2D heterostructure WS$_{2}$/ZrNI by r²SCAN+rVV10 with HSE06 band edges → E$_{c}$(WS$_{2}$) - E$_{c}$(ZrNI) 0.412 eV
Mo0.5W0.5S2 on GeI2 by r²SCAN+rVV10 with HSE06 band edges → E$_{c}$(Mo$_{0.5}$W$_{0.5}$S$_{2}$) - E$_{c}$(GeI$_{2}$) -0.411 eV
MgPSe3 on BiOBr by r²SCAN+rVV10 with HSE06 band edges → E$_{c}$(MgPSe$_{3}$) - E$_{c}$(BiOBr) 1.318 eV
2D heterostructure GaS/ZrNI by r²SCAN+rVV10 with HSE06 band edges → E$_{c}$(GaS) - E$_{c}$(ZrNI) 0.684 eV
2D heterostructure WTeS/WSe$_{2}$ by r²SCAN+rVV10 with HSE06 band edges → E$_{c}$(WTeS) - E$_{c}$(WSe$_{2}$) -0.839 eV
2D heterostructure SbI$_{3}$/BiOBr by r²SCAN+rVV10 with HSE06 band edges → E$_{c}$(SbI$_{3}$) - E$_{c}$(BiOBr) 0.820 eV
2D heterostructure ZrSe$_{2}$/Mo$_{0.75}$W$_{0.25}$Te$_{2}$ by r²SCAN+rVV10 with HSE06 band edges (remark: unreliable, as it has next to no gap) → E$_{c}$(ZrSe$_{2}$) - E$_{c}$(Mo$_{0.75}$W$_{0.25}$Te$_{2}$) -1.097 eV
WS2 on HfS3 by r²SCAN+rVV10 with HSE06 band edges → E$_{c}$(WS$_{2}$) - E$_{c}$(HfS$_{3}$) 0.800 eV
2D heterostructure Mo$_{0.5}$W$_{0.5}$Te$_{2}$/PtTeSe by r²SCAN+rVV10 with HSE06 band edges → E$_{c}$(Mo$_{0.5}$W$_{0.5}$Te$_{2}$) - E$_{c}$(PtTeSe) 0.634 eV
2D heterostructure ZnPS$_{3}$/GaS by r²SCAN+rVV10 with HSE06 band edges → E$_{c}$(ZnPS$_{3}$) - E$_{c}$(GaS) 0.213 eV
HgI2 on In2Se3-tet by r²SCAN+rVV10 with HSE06 band edges → E$_{c}$(HgI$_{2}$) - E$_{c}$(In$_{2}$Se$_{3}$-tet) 0.104 eV
2D heterostructure PtS$_{2}$/PtSSe by r²SCAN+rVV10 with HSE06 band edges → E$_{c}$(PtS$_{2}$) - E$_{c}$(PtSSe) -0.290 eV